Calculated properties

Within r²SCAN+rVV10, triclinic C$_{16}$H$_{20}$CuMo$_6$N$_6$O$_{22}$ in P$\bar{1}$ is found to have a stiffness matrix element C$_{11}$ of 80.2 GPa, a stiffness matrix element C$_{12}$ of 23.7 GPa, a stiffness matrix element C$_{13}$ of 22.0 GPa, a stiffness matrix element C$_{22}$ of 52.8 GPa, a stiffness matrix element C$_{23}$ of 30.1 GPa and a stiffness matrix element C$_{33}$ of 57.0 GPa.
monoclinic Sr$_2$IrSi$_2$ in C2/m was studied in r2SCAN, where its stiffness matrix element C$_{46}$ equals 4.4 GPa.